Simulation summary

- BeZnS2 [R3m], +1.6% biaxial strain in the (0001) plane: MACE-MPA-0 (machine-learned potential) volume 18 Å³/atom
- HgGaAlS3Se [P1]: PBEsol+D3(BJ) volume 22 Å³/atom
- tetragonal CoPtSi4 [P4/mmm]: r²SCAN volume 14 Å³/atom
- tetragonal ScLa [P4/nmm]: PBEsol volume 29 Å³/atom
- tetragonal CuHg2GaS4 [I-42m]: r²SCAN volume 22 Å³/atom
- trigonal Mg3Hg3S4Te2 [P3m1]: MACE-MPA-0 (machine-learned potential) volume 29 Å³/atom
- monoclinic Mg2B3 [C2/m]: HSE06 (remark: doubtful: it relaxed to a cell whose proportions differ from the given one's by over 8%) volume 14 Å³/atom
- monoclinic CrCuTe4 [P2/m]: HSE06 volume 27 Å³/atom
- NiAs-type barium monoxide: r²SCAN volume 21 Å³/atom
- cubic ScHf3N4 [Pm-3m]: HSE06 volume 11 Å³/atom
- trigonal Hg4SSeTe2 [P3m1]: HSE03 volume 32 Å³/atom
- tetragonal Mg5Au [P4/mmm]: PBEsol volume 21 Å³/atom